Calculated properties

Crystal  Space group  System  Theory  Remark  Result
the aqueous cleavage of the Si-Si bond of Si(SiH3)2(OH)-SiH3 (a cluster model of silicon) by HF with acetic acid  -  3 further explicit waters, etchant at 1 mol/L, its parts already together, associative path  r2SCAN-D4/SMD//B3LYP-D4  this method missed its lab check; the change with temperature is unreliable  decadic logarithm of the Eyring–Polanyi rate per bond in s⁻¹ at 80 °C with the pre-formed etchant complex at 1 mol dm⁻³ -1.7
the gas-phase reaction VCl4 + HF → VFCl3 + HCl  -  -  ωB97M-V//PBE0-D3(BJ)  not checked against measurements; the barrier from the reactants' complex may be much higher  ΔH‡ (298 K), one step, relative to separated reactants 42.9 kJ/mol; one-step free-energy barrier at T = 298 K and p = 1 bar, measured from the isolated reactants 84 kJ/mol; one-step free-energy barrier at T = 500 K and p = 1 bar, measured from the isolated reactants 112 kJ/mol; one-step free-energy barrier at T = 700 K and p = 1 bar, measured from the isolated reactants 140 kJ/mol
lone tantalum adatom on suspended monolayer 1H-WSe2 with one W vacancy and its entire first Se coordination shell of six atoms also vacant  -  adatom binding site, substrate supercell of 74 atoms  r2SCAN+rVV10  -  highest occupied level relative to vacuum on the atom side -5.19 eV; LUMO energy relative to the vacuum level on the atom's side -5.10 eV
trigonal W2C  P-31m, #162  Al substituting for C, lowest of the nonequivalent sites, elemental-reference or zero-vacancy-energy bounds for the rich limits, equilibrium with other compounds disregarded  r²SCAN  not checked against measurements  defect formation energy of dissolved Al, W-rich chemical potentials, bulk Al reference 4.36 eV; defect formation energy of dissolved Al, C-rich chemical potentials, bulk Al reference 4.44 eV
α-GeSe  Pnma  Li on Ge's site  HSE  not checked against measurements  most positive stable charge 0.00 e; q_min (lowest stable charge state) -1 e
clean Si(001)-2×1, with its top layer of Ge  -  reaction SiH3CH3(g) → SiH2CH3* + H* (dissociative adsorption) at the two atoms of one dimer (bare Ge and bare Ge), 2.36 nm² cell  transition-state theory on HSE06-D3(BJ)//r2SCAN+rVV10  r2SCAN+rVV10 missed its lab check on barriers  log10 k_ads→TS (k in s⁻¹) at 800 °C 9.2; log10 k_ads→TS (k in s⁻¹) at 1000 °C 9.7
m-ZrO2(-111) hydroxylated with 4.5 bridging OH nm⁻²  -  bis(ethylcyclopentadienyl)ruthenium adsorbed on a full inhibitor layer of trimethoxy(propyl)silane (bound by Si(nPr)(OMe)3 + H* → SiC5H13O2* + CH4O; 2.3 per nm²), 1.33 nm² supercell  r2SCAN+rVV10  not checked against measurements; includes a rearrangement of the surface  molecular E_ads, negative for exothermic adsorption -0.69 eV
2H-WSe2  P63/mmc  interstitial H  DD-RSH-CAM  not checked against measurements  most positive stable charge 1 e; q_min (lowest stable charge state) 0.00 e
Si-substituted Pbca ZrO2 (antipolar orthorhombic), Si/(all cations) = 6.25%  -  on a (001) polar-phase template at 0% epitaxial strain, in its own energetically favored orientation, one Zr30Si2O64 quasirandom configuration  LDA  not checked against measurements  E_rel (reference: monoclinic film) 38.6 meV per formula unit
Pt-for-Pd substitution in amorphous Pd78Cu6Si16  -  site average  PBEsol on r2SCAN geometries  the same calculation in r2SCAN missed its lab check; a learned potential made the glass; some hops end in hardly any well; sites were chosen for an easy hop of the host's atom  vacancy-mechanism activation energy referenced to Pd self-diffusion, ΔEm − Eb with Eb positive for attraction 0.10 eV
TiN(111) with a mixed O/OH termination (O:OH = 2:1) filling all sites of the next N layer  -  surface O atom (bonded to H and 3 Ti; level with the adsorbate-free surface's top heavy atom) beside adsorbed atomic H, 1.08 nm⁻² coverage  RPBE ΔSCF on r2SCAN+rVV10 geometries  its lab check passed, but had no case like this; an idealized termination; at best metastable, as a reacted form is lower  O 1s core-electron binding energy (CEBE) from EF on a scale anchored to one measured line 532.68 eV
vapor-phase conversion of SiHCl3 and AlI3 into SiHCl2I and AlClI2 by exchange of ligands  -  -  ωB97M-V//ωB97X-D3(BJ)  not checked against measurements  activation enthalpy at 298 K relative to the separated reactants on the singlet surface 55.5 kJ/mol
silver–tin neutral-atom pair in isolation  -  lowest state found, E(AB) − E(A) − E(B)  scalar-relativistic Hartree-Fock  not checked against measurements  E_int at R = 0.8 Å 663.9 eV; E_int at R = 0.9 Å 419.1 eV; E_int at R = 1 Å 271.8 eV; E_int at R = 1.1 Å 180.0 eV; E_int at R = 1.2 Å 117.1 eV; E_int at R = 1.3 Å 75.18 eV
an isolated pair of neutral Mg and Ir atoms  -  lowest electronic state found, positive if the Ir end is positive  scalar-relativistic r2SCAN  -  electric dipole moment at an internuclear distance of 0.6 Å 2.74 D; electric dipole moment at an internuclear distance of 0.7 Å 1.62 D; electric dipole moment at an internuclear distance of 0.8 Å 0.50 D; electric dipole moment at an internuclear distance of 0.9 Å 0.70 D; electric dipole moment at an internuclear distance of 1 Å 1.48 D; electric dipole moment at an internuclear distance of 1.1 Å 2.09 D
bare W(110)  -  reaction Mo(cht)(CO)3 → Mo(cht)(CO)2* + CO* (Mo(cht)(CO)3 = tricarbonyl(cycloheptatriene)molybdenum) at a full inhibitor layer of 3-hexyne (bound by hexyne → C6H9* + ½ H2; 3.4 per nm²), 1.48 nm² cell, gas at 10 Pa  transition-state theory on r2SCAN+rVV10  not checked against measurements; a product has no bond to the surface, and might desorb; an unconfirmed saddle; the product can fall back, so it assumes a further step that takes 1 s; with estimated vibrations  log10 of the net turnover frequency in s⁻¹ at 150 °C, neglecting competing reactions -29.0; log10 of the net turnover frequency in s⁻¹ at 250 °C, neglecting competing reactions -27.0; log10 of the net turnover frequency in s⁻¹ at 350 °C, neglecting competing reactions -25.5
SiO2 on the Si3N4 substrate  -  Si atom (bonded to 3 O at 1.61 to 1.63 Å and 1 Si at 2.63 Å; 1.5 Å from the defect's centre; 3.4 Å into the amorphous SiO2 from the interface) at an O vacancy (charge 0; 2.7 Å into the amorphous SiO2 from the interface) in a stack  r2SCAN ΔSCF on HSE06 geometries  atoms' shifts narrowly missed their lab check; one small model of the interface; the frozen core made Si's shifts 12% too large in test molecules; includes this model's interface dipole  silicon 2p binding energy minus its average over the interior of the amorphous Si3N4 lacking the defect 0.77 eV
In-Ga-O in the amorphous phase (In:Ga at. ratio 1:1)  -  Ga atom (bonded to 4 O; 3.70 Å from the defect) at interstitial H (charge -1; as H on metal; nearest metals Ga at 1.7 Å, In at 2.0 Å, Ga at 2.7 Å, In at 3.3 Å and In at 3.3 Å)  LAK on r2SCAN geometries  such values missed their lab check; a learned potential made the glass; usually not the lowest form at this charge; the sign means little, as η is near 1  ⁷¹Ga quadrupolar coupling constant C_Q 12.5 MHz
tetragonal La2RhIn8  P4/mmm, #123  DFT-r2SCAN optimised crystal structure  PBEsol + Boltzmann transport with a constant mean free path  the same calculation in r2SCAN missed its lab check; so anisotropic that a polycrystal's value can lie far from the mean  ordinary RH (B ∥ a, B → 0, 295 K) -2.23 ×10⁻¹⁰ m³/C; low-field ordinary RH (295 K, H ∥ c) -4.73 ×10⁻¹⁰ m³/C; ordinary RH at 295 K (low-field limit, directional average, negative if electron-like) -3.06 ×10⁻¹⁰ m³/C
gaseous TiI2⁺  -  doublet, cation of: titanium diiodide  ωB97X-D3(BJ)  -  centre-to-ligand Ti–I distance 2.450 Å; bond angle ∠(I–Ti–I) 118 °
gaseous Pd(allyl)F⁻  -  doublet, anion of: (allyl)fluoropalladium  ωB97X-D3(BJ)  -  E_ZPE 1.896 eV
cubic AlN  F-43m, #216  intrinsic stacking fault (ISF) on (111)  r2SCAN with an RPA correction  -  fault energy per unit area -169 mJ/m²
first transition state in the aqueous cleavage of the Ti-N bond of Ti(OH)3-NH2 (a cluster model of the oxidised surface of a nitride of Ti) by F⁻  -  3 further explicit waters, etchant at 1 mol/L, a path on which the metal first binds the new group; at this point: Ti-F forms  ωB97M-V/SMD//B3LYP-D4  -  Wiberg bond order (WBO) of the titanium–nitrogen bond to the leaving group 0.33; q_IAO(central Ti) 1.37 e; intrinsic atomic orbital (IAO) charge of the departing nitrogen -0.80 e; Wiberg bond index of the forming Ti–F bond 0.10
cubic InP  F-43m, #216  H interstitial defect, lowest-energy configuration for each charge state  HSE  a charge isn't stable at this strain  thermodynamic transition level ε(+1/-1) relative to the valence band maximum at a hydrostatic volumetric strain of +1.5% 1.361 eV; defect level (+1/-1) above Ev with +2% biaxial strain in the (001) plane, in the energetically preferred orientation 1.254 eV; Fermi level above EV at which the stable charge state changes between +1 and -1, for the lowest-energy defect orientation at +1% strain under uniaxial stress along [110] 1.304 eV
amorphous SiOCN with 11 at.% H (Si40O40N18C10H14 model)  -  one Xe atom, min.-energy site, 1 cell, d(center–nearest atom) = 3.18 Å in pristine glass, min. contact d(Xe···H) = 3.20 Å  r2SCAN on r2SCAN+rVV10 geometries  not checked against measurements; the glass is a bond-switching model  insertion energy (from the gas phase, negative when bound) -0.11 eV
(Ca, Hf)-codoped w-Al0.67Sc0.33N with Ca on 8.33% and Hf on 8.33% of cation sites  -  no applied stress, one SQS realization with cell contents Al24Sc16Hf4Ca4N48  GGA-PBEsol  the same calculation in r2SCAN+rVV10 missed its lab check; functionals disagree widely  thickness-mode electromechanical coupling coefficient kt² 42.1 %
reaction Al(CH3CH(CH2)CH3)Cl* → AlCl* + CH3CH(CH2)CH3* on Al-terminated θ-CuAl2(001)  -  -  harmonic transition-state theory on rev-vdW-DF2  this method missed its lab check on barriers  log10 k_fwd (s⁻¹) at 200 °C 6.3; log10 k_fwd (s⁻¹) at 300 °C 7.4; log10 k_fwd (s⁻¹) at 400 °C 8.2; log10(k_rev/s⁻¹) at 300 °C, per site at unit coverages 10.1
the reaction SiClF2* → SiF2* + Cl* on Si-terminated CoSi2(111)  -  -  r2SCAN+rVV10//rev-vdW-DF2  the same calculation in rev-vdW-DF2 missed its lab check  intrinsic activation energy of the surface step, from the adsorbed reactant 0.37 eV
Cl interstitial in amorphous In-Ga-O (In:Ga = 3:1)  -  at a site where it rests at charge -1 as a chloride ion, with Cl bonded to In at 2.59 Å, In at 2.61 Å, In at 2.69 Å, In at 2.95 Å, Fermi level at the conduction band minimum, against ½Cl2  HISS  a learned potential made the glass; not checked against measurements; one site in one model; includes a lasting rearrangement of the glass  E_f (q = -1) -1.37 eV
silicon (100) surface in the 2×1 reconstruction with one hydrogen atom bonded to each dimer atom  -  Cl atom (in AlCl2; bonded to Al; one of 2 alike) of the adsorbed product of the step Si-H* + AlCl3 → Si-AlCl2* + HCl, 0.85 nm⁻² coverage  PBEsol ΔSCF on r2SCAN+rVV10 geometries  its lab check passed, but had no case like this; the product may have lower forms  Cl 2p3/2 XPS binding energy referred to the vacuum level of the surface before adsorption and calibrated to a single measured peak 204.20 eV
GaAl7N8  Cm  Be on Ga's site, an ordered alloy  r2SCAN with HSE06 band edges + a polaron self-interaction correction  this method missed its lab check on levels  zero-phonon line for electron capture in charge state 0 4.00 eV; reorganization energy for electron capture by the q = 0 defect 1.11 eV; avg. phonon energy (e⁻ capture at q = 0) 63 meV; lower bound on the Huang–Rhys factor S for electron capture in charge state 0 17.6; classical electron capture barrier ΔEb (initial charge 0) 1.89 eV; full width at half maximum of the emission band at 300 K for electron capture at charge 0 0.68 eV
hexagonal TaSi2  P6222, #180  Cl substituting for Ta in an off-center position  r2SCAN + defect scattering theory  not checked against measurements  orientationally averaged specific residual resistivity (dilute limit) 65.6 μΩ cm per at.%; dρ_0,a/dc (c → 0) 81.2 μΩ cm per at.%; c-axis residual resistivity per atomic percent in the dilute limit 34.4 μΩ cm per at.%
clean, distorted cubic TaN(100) surface  -  N atom (in N2; bonded to N, and to Ta of the surface) of reacted N2O (split into N2 (on Ta) and O (on Ta)), 0.65 nm⁻² coverage  PBEsol ΔSCF on r2SCAN+rVV10 geometries  not checked against measurements; the thin slab distorts; the surface is metastable, as it has a lower form; the slab is probably too thin, so it may be 0.4 eV off; other products may be lower  N 1s binding energy plus the adsorbate-free surface's work function, minus the same level's binding energy for N bonded to N in gas-phase N2O -4.80 eV